Computed values

## α-cristobalite SiO2(101) with 4.9 single silanols per nm², C atom (in C10H12HfLaO3; bonded to H, 2 C and La; one of 10 alike) of the adsorbed product of the step Hf-O-H* + LaCp3 → Hf-O-La(C5H5)2* + CpH (earlier: HfCl4 binds at O-H and loses Cl as HCl, then H2O replaces the grafted group's Cl with OH, releasing HCl (three times)), coverage 0.61 per nm²
r2SCAN+rVV10 results
remark: the product may have lower forms
r(C-H): 1.08 Å
d(C–C): 1.42 Å
r(C-La): 2.81 Å
vertical position with respect to the top non-H surface atom prior to adsorption: 1.9 Å